crystal	space group	system	functional	result
calcium hexafluorotitanate (CaTiF6)	-	(001)-oriented slab, around 8 Å in thickness	rev-vdW-DF2	conduction band minimum below the vacuum level 4.89 eV
CuPd6AuSn4	P-3m1	(10-10) surface, 11.7 Å film	HSEsol	near-Fermi-level density of states (DOS, window half-width ≈ 0.2 eV) 0.319 states/eV per atom